We ran r2SCAN-L on the neutral Ta vacancy (site 1 of 2) in Ta3V2C5 (space group No. 166) (vs. pure elements, 40 atoms/cell) (remark: doubtful: it includes the strain energy of another functional's geometry) and found that its formation energy E_f is 3.45 eV.
We ran DFT-HSE06 on a (001) film of ThN (about 13 Å thick, with Zr for the outermost Th) and found that its calculated energy band gap is 0.00 eV.
We ran DFT-r2SCAN on Ta10Nb (space group No. 12) and found that its lattice parameter a is 16.78 Å, its cell parameter along the b axis is 3.313 Å, its unit cell dimension c is 7.405 Å, its crystallographic density D_x is 15.91 g/cm3, its average nearest-neighbor distance is 2.853 Å and its cell angle beta (conventional cell) is 105.2 degrees.
When HfV6Ge6 (space group P6/mmm) is calculated with DFT-PBEsol, the elastic stiffness coefficient c44 is 119.7 GPa, the VRH Poisson's ratio is 0.219, the polycrystalline longitudinal sound velocity is 6.384 km/s, the transverse wave speed c_T in a polycrystalline solid is 3.829 km/s and the Θ_D (elastic) is 516.7 K.